Q: What does GGA-PBEsol give for Si substituting for N in Zr3N4 in I41/amd (1 in 16) (remark: doubtful: it includes the strain energy of another functional's geometry)?
A: The substitution energy is 4.4 eV.

Task: estimate the DFT-LDA result for Zn4Te3Se in Amm2.
Answer: hole conductivity effective mass (directional harmonic mean) 0.189 m₀

Task: estimate the WC result for a sheet of SnGeTe2Se2.
Answer: mean density of states in a window of roughly ±0.4 eV centred on EF 0.466 states/eV per atom

Task: estimate the GW (G0W0 from PBE) result for w-BN in P63mc.
Answer: computed Eg 6.7 eV
As measured, BN (hexagonal, P63/mmc) has a band gap of 6.4 eV (approximate).